When unstrained W (β, Pm-3n) is measured, the band gap is 0 eV (a metal, no gap). With HSE06 hybrid DFT, we obtain for beta-W (biaxially strained by -1.5% in the (001) plane) a calculated energy gap of 0.0 eV.
Calculations on InAl<sub>3</sub>N<sub>4</sub> (space group Pmm2, No. 25) with rev-vdW-DF2 yield a calculated energy gap of 1.9 eV.
Calculations on B4P2AsSb (space group R3m) with OFR2 yield a calculated energy gap of 0.4 eV.
Calculations on Sc<sub>4</sub>InAlN<sub>6</sub> (space group Amm2, No. 38) with r2SCAN meta-GGA yield a calculated energy gap of 1.1 eV.
With rSCAN, we obtain for MgAuZn2 (space group I4/mmm) a calculated energy gap of 0.0 eV.
With MN12-SX, we obtain for Zr<sub>2</sub>Cu<sub>2</sub>GeSiSb<sub>2</sub> (space group P-4m2, No. 115) a calculated energy gap of 0.0 eV.
With HSE06 hybrid DFT, we obtain for B<sub>6</sub>Sb<sub>5</sub>P (space group P31m, No. 157) (+3% [11-20]/[0001] shear strain) a calculated energy gap of 1.3 eV.
With HSE06+D3(BJ), we obtain for In<sub>2</sub>Ga<sub>2</sub>TeS<sub>5</sub> (space group Cm, No. 8) a calculated energy gap of 1.8 eV.
Calculations on SnSi<sub>7</sub> (space group P-4m2, No. 115) (biaxially strained by +0.5% in the (001) plane) with GFN1-xTB (tight binding) yield a calculated energy gap of 0.2 eV.
With DD-r2SCANH, we obtain for MgIn2Se4 (space group I-42m) a calculated energy gap of 2.4 eV.
Calculations on Ba<sub>3</sub>BeN<sub>2</sub>O (space group P4/mmm, No. 123) with HSE06 hybrid DFT yield a calculated energy gap of 1.5 eV.
Calculations on CaGeP<sub>2</sub> (space group I-42d, No. 122) with DFT-LDA yield a calculated energy gap of 0.7 eV.